Simulation summary

At the GAM level, the (010) monoclinic Pb6Se5Te surface in C2/m (d_slab = 13.1 Å) (remark: doubtful: it includes the strain energy of another functional's geometry) shows an E_surf of 0.2 J/m^2. According to r2SCAN, the (0001) hexagonal Sr3IrN3 surface in P6_3/m (d_slab = 5.2 Å) has an E_surf of 0.7 J/m^2. According to r2SCAN, the (101) tetragonal Ti4CoBi2 surface in I4/mcm (d_slab = 4.4 Å) (remark: doubtful: it includes the strain energy of another functional's geometry) has an E_surf of 1.4 J/m^2. At the LDA+U level, the (100) tetragonal Hf2Ni2AlSb surface in I-42d (d_slab = 10.5 Å) (remark: doubtful: it includes the strain energy of another functional's geometry) shows an E_surf of 2.2 J/m^2. According to PET-OMat-S (machine-learned potential), the (100) monoclinic Ca2Pd2Au3 surface in C2/m (d_slab = 13.4 Å) has an E_surf of 0.8 J/m^2. According to HSEsol, the (110) tetragonal FeCoPt surface in I4mm (d_slab = 9.5 Å) (remark: doubtful: it includes the strain energy of another functional's geometry) has an E_surf of 2.4 J/m^2. At the HSE06 level, the (100) surface of Cu3In in I4/mmm (3.8 Å film) (remark: doubtful: it includes the strain energy of another functional's geometry) shows an E_surf of 1.1 J/m^2. At the SevenNet-0 (machine-learned potential) level, the (010) surface of Y3Sc2InN6 in Cmmm (21.3 Å film) shows an E_surf of 1.0 J/m^2. At the HISS level, the (110) orthorhombic Cd2ZnSSe2 surface in Cmc2_1 (d_slab = 12.4 Å) (remark: doubtful: it includes the strain energy of another functional's geometry) shows an E_surf of 0.8 J/m^2. At the LDA level, the (100) orthorhombic Ni2AgSn surface in Ama2 (d_slab = 6.6 Å) (remark: doubtful: it includes the strain energy of another functional's geometry) shows an E_surf of 1.3 J/m^2. At the HSE06 level, the (100) surface of HfNiSi2 in P4/nmm (3.7 Å film) (remark: doubtful: it includes the strain energy of another functional's geometry) shows an E_surf of 1.9 J/m^2. At the r2SCAN level, the (110) surface of ZrSnTe4 in Imma (5.6 Å film) shows an E_surf of 0.2 J/m^2. At the vdW-DF2 level, the (0001) hexagonal MoPt3Ni3 surface in P6_3/m (d_slab = 6.4 Å) (remark: doubtful: it includes the strain energy of another functional's geometry) shows an E_surf of 1.1 J/m^2. At the PBEsol level, the (010) orthorhombic Pd2Cu3Ga8 surface in Cmmm (d_slab = 6.1 Å) shows an E_surf of 1.3 J/m^2. At the optB88-vdW level, the (10-10) hexagonal RhAl2 surface in P-62m (d_slab = 6.1 Å) (remark: doubtful: it includes the strain energy of another functional's geometry) shows an E_surf of 1.7 J/m^2. According to PET-OMat-S (machine-learned potential), the (11-20) trigonal AgAuCuSn surface in P3m1 (d_slab = 4.2 Å) has an E_surf of 0.7 J/m^2.